First-principles data

GGA-PBE predicts that Hg substituting for Al in ScGa2AlO6 [R3] (1 in 4) has a cell spin magnetic moment of 0.998 μ_B and a maximum site-projected spin moment of 0.123 μ_B.

LDA predicts that a $\mathrm{Al_{Si}}$ center (site 2 of 4) in SiO$_{2}$ [C2, No. 5] (25% Al) has a cell spin magnetic moment of 1 μ_B and a maximum site-projected spin moment of 0.159 μ_B.

GGA-PBE gives a $\mathrm{B_{Si}}$ center (site 2 of 2) in YSi$_{2}$NbO$_{8}$ [I$\bar{4}$, No. 82] (1 in 4) a cell spin magnetic moment of 1 μ_B and a maximum site-projected spin moment of 0.133 μ_B.

r²SCAN+rVV10 gives a $\mathrm{N_{O}}$ center (3-fold site) in MgPbSn$_{2}$O$_{6}$ [R3, No. 146] (1 in 18) a cell spin magnetic moment of 1 μ_B and a maximum site-projected spin moment of 0.302 μ_B.

WC predicts that a $\mathrm{V_{Ta}}^{0}$ center (site 2 of 2) in ordered K$_{0.5}$Li$_{0.5}$TaO$_{3}$ [C2, No. 5] (30-atom cell) has a cell spin magnetic moment of 1 μ_B and a maximum site-projected spin moment of 0.348 μ_B.

WC gives a neutral F interstitial in MgZnO2 [P4/mmm] (32-atom cell) a cell spin magnetic moment of 1 μ_B and a maximum site-projected spin moment of 0.565 μ_B.

GGA-PBEsol predicts that a $\mathrm{Sb_{Mg}}$ center in MgO (1 in 16) has a cell spin magnetic moment of 0.969 μ_B and a maximum site-projected spin moment of 0.191 μ_B.

rev-vdW-DF2 gives a $\mathrm{Li_{i}}^{0}$ center in ordered W$_{0.5}$Mo$_{0.5}$Se$_{0.5}$Te$_{1.5}$ [P3m1, No. 156] (24-atom cell) (remark: doubtful) a cell spin magnetic moment of 0.252 μ_B and a maximum site-projected spin moment of 0.077 μ_B.